Simulation summary

When the (1 1 0) surface of tetragonal VRh4Pt4 in No. 139 (17.3 Å thick film) is calculated with DFT-HSE06, the workfunction is 5.1 eV.
We ran DFT-PBEsol on CaFeC in P4/nmm (remark: without LO-TO splitting) and found that its top zone-centre optical mode is 607 cm^-1.
We ran DFT-HSE06 on the (1 1 0) surface of orthorhombic PbZrF6 in No. 67 (15.6 Å thick film) and found that its mean nearest-neighbour distance is 2.102 Å, its slab thickness d between the centres of the outermost atoms is 15.04 Å and its minimum nearest-neighbour distance is 1.951 Å.
We ran DFT-PBEsol on a W dopant on a Ti site (W(Ti)) (5-fold site) in orthorhombic Ti4N3 in No. 65 (substitution level 1/16) and found that its substitution energy E_sub is 2.8 eV.
When the neutral Se self-interstitial (Se(i)) in monoclinic Cd5ZnSeTe5 in No. 8 (36 atoms per supercell, pure elements as reference) is calculated with DFT-r2SCAN, the ΔE_f is 0.5 eV.
We ran r2SCAN+rVV10 on hexagonal Ti6CoSb2 in No. 189 and found that its average DOS within approximately ±0.4 eV of the Fermi level is 0.909 states/eV per atom.
When the (0 0 1) surface of cubic TlCl in No. 225 (19.0 Å thick film) is calculated with DFT-r2SCAN, the electron affinity is 2.5 eV.
When the (100) surface of La2Ni2In in P4/mbm (11.3 Å film) is calculated with DFT-PBEsol, the workfunction is 2.7 eV.
When a neutral Tl vacancy defect (Vac(Tl)) in rhombohedral Tl3TaS3Se in No. 160 (32 atoms per supercell, pure elements as reference) is calculated with r2SCAN+SOC, the ΔE_f is 1.9 eV.
When tetragonal Ag5ZnIn in No. 123 is calculated with BEEF-vdW, the average DOS within approximately ±0.4 eV of the Fermi level is 0.336 states/eV per atom.
When the (10-10) surface of trigonal Ti6Al2O in No. 164 (9.9 Å thick film) is calculated with DFT-r2SCAN, the γ_surf is 2.1 J/m^2.
We ran HISS on the (0 1 0) surface of monoclinic BaN6 in No. 11 (6.5 Å thick film) and found that its electron affinity is 0.9 eV.
When Ba substituting for K (8-fold site) in K3ZnF6 in I4/m (1 in 9) is calculated with HSEsol, the average DOS within approximately ±0.4 eV of the Fermi level is 0.374 states/eV per atom.
When monoclinic Sc2Pd3PtZn3 in No. 8 is calculated with PET-OMat-S (machine-learned potential), the bulk modulus K is 121 GPa.
When K2NiCl4 in I4/mmm is calculated with DFT-r2SCAN, the maximum site-projected spin moment is 1.670 μB.
We ran DFT (LDA) on the (0 1 0) surface of triclinic RbBi2Br7 in No. 2 (9.1 Å thick film) and found that its calculated E_g (direct) is 2.761 eV.